Simulation summary

When CsSnCl₃ (cesium tin chloride) (space group I4/mcm) is calculated with rSCAN, the electron effective mass m* is 0.23 m_e.